crystal; space group; system; theory; remark; result
ScRhGe; P-62m, no. 189; r²SCAN geometry; HSE06 + Boltzmann transport with a constant mean free path; "the same calculation in r2SCAN missed its lab check; the mean Hall coefficient's sign depends on the scattering that is assumed; so anisotropic that a polycrystal's value can lie far from the mean"; "apparent carrier concentration from the magnitude of the mean Hall coefficient at 295 K 0.452 ×10²² cm⁻³; carrier Hall mobility normalised to a mean free path of 1 nm at 295 K 7.29 cm²/(V s)"
ZrO2 (polar orthorhombic Pca2₁) doped with Ba on 3.12% of the cation sublattice and charge-balanced by vacancies on 1.56% of O sites; -; lattice-matched to the polar phase's (001) plane under -1% biaxial strain, own minimum-energy orientation, cation disorder from a single Zr31BaO63 SQS; DFT (PBEsol); not checked against measurements; "short lattice constant of the pseudocubic cell 5.002 angstrom; length of the middle pseudocubic axis 5.132 angstrom; longest edge of the pseudocubic cell 5.223 angstrom"
bare C54-TiSi2(001); -; "surface Ti atom (bonded to 8 Si, and to N of the adsorbate; 0.2 Å above the adsorbate-free surface's top heavy atom; one of 2 alike) beside intact adsorbed HfCp(NMe2)3, coverage 0.64 per nm²"; RPBE ΔSCF on r²SCAN+rVV10 geometries; "its lab check passed, but had no case like this; the thin slab distorts; the surface is metastable, as it has a lower form; partly dissociated, with a bond stretched by over 18%; its calibration, in a metal, may not carry over"; titanium 2p3/2 electron binding energy below the Fermi level after calibration against a single experimental peak 454.08 eV
amorphous In-Ga-Zn oxide (In:Ga:Zn = 1:1:2); -; O atom (bonded to 2 In, 1 Ga and 1 Zn at 1.92 to 2.38 Å), defect-free, quenched sample 3; DFT (r2SCAN); "such values missed their lab check; a learned potential made the glass"; "C_Q (e²qQ/h) of ¹⁷O 2.15 MHz; η_Q 0.83"
amorphous In-Ga-Zn oxide (In:Ga:Zn = 1:1:4); -; "Zn atom (bonded to 3 O; 3.81 Å from the defect) at an O vacancy (charge 0; the missing O was bonded to 1 In, 1 Ga and 1 Zn; nearest metals Ga at 1.4 Å, In at 1.8 Å, Zn at 2.5 Å, In at 3.5 Å and In at 3.5 Å)"; HSE06 on r²SCAN geometries; "such values missed their lab check; a learned potential made the glass"; ⁶⁷Zn quadrupolar coupling constant C_Q 54.3 MHz
rutile TiO2 with 2 Al for Ti and 1 O vacancy in 16 formula units; -; lowest arrangement found, (100) film at +1% biaxial strain, space group P1; DD-PBE0 on r²SCAN+rVV10 geometries; "not checked against measurements; the rutile cell can't hold a distortion that may lower it"; theoretical E_gap 3.35 eV
molybdenum; Im-3m, no. 229; step edge parallel to [1-11] between (110) terraces, single-layer height, without reconstruction; RPBE on rescaled PBEsol geometries; "not checked against measurements; not resolved from the numerical error"; step-step repulsion strength A (energy per length A/w² at step spacing w) -95 meV Å
O⁻ + Rh(OH)⁺ ion-pair channel of gas-phase RhO(OH) under electron impact; -; -; r²SCAN-D4//ωB97X-D3(BJ); "not checked against measurements; a ground state's spin is unsure"; thermodynamic energy threshold E_thr at 0 K 11.37 eV
cubic gallium(III) arsenide; -; W(Ga) defect; hybrid DFT (HSE06); a charge may not be stable; lowest thermodynamically stable charge state -1 e
the gas-phase dissociative electron attachment e⁻ + NiCpH → NiH⁻ + Cp; -; -; r²SCAN-D4//ωB97X-D3(BJ); "not checked against measurements; a ground state's spin is unsure"; thermodynamic energy threshold E_thr at 0 K 2.48 eV
amorphous InGaZnO4 generated with a cooling rate of 270 K/ps; -; Ga atom (bonded to 5 O at 1.86 to 2.11 Å), defect-free, melt-quenched sample 5; r²SCAN with semicore states; "such values missed their lab check; a learned potential made the glass"; C_Q(⁷¹Ga) 27.1 MHz
regular Si-N bond near the interface of Si3N4 on the polar faces of GaN; -; 1.1 Å into the amorphous Si3N4 from interface 2, the N face, (000-1), of GaN against Si3N4, total charge 0, reaction: Si-N + HF → Si-F + H-N; r²SCAN+rVV10; "one path at one site in one model; the bonds that change differ from those named; may include a change elsewhere in the stack; not checked against measurements"; "E_a (forward) 2.93 eV; reverse energy barrier 3.20 eV; ΔE_rxn -0.27 eV"
hafnium zirconate; P2_1, no. 4; Ta(Hf) defect, alloy with an ordered atomic arrangement; DFT (r2SCAN); the spin is unsure; "number of unpaired spins in charge state +1 0.0; number of unpaired spins in charge state 0 1; number of unpaired spins in charge state -1 2; number of unpaired spins in charge state -2 1; number of unpaired spins in charge state -3 0.0; Ta local moment for q = 0 (PAW sphere) 0.59 μB"
aqueous-phase complex formation equilibrium [In(H2O)6]³⁺ + H2NSO3⁻ ⇄ [In(H2NSO3)(H2O)5]²⁺ + H2O; -; ligand, in any protonation state: sulfamate; ωB97M-V/SMD//B3LYP-D4 with 12 explicit outer waters plus a DLPNO-CCSD(T) correction found without them; "the same calculation in ωB97M-V/SMD missed its lab check; the method's mean absolute error on like measurements is 2.3 log units"; log K for binding at 25 °C 0.2
Hf(N(CH3)2)2N adsorbed on Hf/N-terminated HfN(100); -; -; rev-vdW-DF2; this method missed its lab check; E_form using solid Hf and CH4, NH3 and H2 gases as references -0.07 eV
SiH3 on a Si(100)-(2×1) slab whose dimer atoms each carry one Cl; -; non-dissociative adsorption, θ = 0.85 nm⁻²; r²SCAN+rVV10; "a self-trapped state could be lower; the gap nearly closes, so it's sensitive to the cell and method; at best metastable, as a reacted form is lower in r2SCAN+rVV10"; "Bader charge on the adsorbate (net, positive for electron loss) 0.77 e; shift in the local vacuum level above the surface upon adsorption -0.80 eV; absolute value of the Hirshfeld magnetic moment on the adsorbate 0.00 μB"